HSE06 predicts that Zn2PoO3Cl2 [P21/m] has a calculated least direct gap of 4.18 eV and a calculated band gap with spin-orbit coupling of 3.81 eV.
r2SCAN+rVV10 gives GaBrF [P21/c, no. 14] a net magnetic moment of 0.00 μB per atom.
r2SCAN predicts that Ag2Pd4MgPr2 [C2/m, no. 12] has a density of 8.85 g/cm³, an energy above competing phases of 88 meV/atom and a states at Fermi level of 0.42 per eV per atom.
a learned potential, on a structure that the potential relaxed and DFT didn't gives Ga2BeCo [I4/mmm, no. 139] a volume by a learned potential, on a structure that it relaxed and DFT didn't of 11.86 Å³ per atom, a formation energy by a learned potential, on a structure that it relaxed and DFT didn't of -0.084 eV per atom and an energy above rivals by a learned potential, on a structure that it relaxed and DFT didn't of 193 meV per atom.
r2SCAN predicts that PbInSeBr [R3m] has a density of 6.10 g/cm³, an energy above competing phases of 55 meV/atom and a cohesive energy of 2.95 eV/atom.
r2SCAN gives Ni2TbH6 [P4/mmm, no. 123] a mean screening shift of Ni 2p3/2 of -0.22 eV.
HSE06 predicts that TlCsI2 [P4/mmm, no. 123] has a calculated band gap of 3.41 eV.
r2SCAN+rVV10 gives In2BaPo4 [I-4, no. 82] a net magnetic moment of 0.00 μB per atom.
r2SCAN+D4 predicts that LiPH2Se2 [C2/m, no. 12] has a mean electron effective mass of 0.50 electron masses.
r2SCAN predicts that Nb5Si3 [I4/mcm] has a net magnetic moment of 0.00 μB per atom.
r2SCAN gives ZrThF8 [P-4, no. 81] a net magnetic moment of 0.00 μB per atom.
r2SCAN+rVV10 gives perovskite MgKF3 [Pm-3m, no. 221] a net magnetic moment of 0.00 μB per atom.
r2SCAN gives CsBF4 [P4/n] a density of 3.67 g/cm³ and a cohesive energy of 4.98 eV/atom. When CsBF4 (barite type, Pnma) is measured, the density is 3.305 g/cm³.
HSE06 predicts that In2CaO4 [Fd-3m, no. 227] has a net magnetic moment of 0.00 μB per atom.
phonons alone in r2SCAN, at 300 K gives CoNiSi4 [P4/mmm] a mean free path of electrons at 300 K in r2SCAN of 23.7 nm.
HSE06 predicts that SnSbSe2Cl [R3m, no. 160] has a calculated least direct gap of 1.21 eV.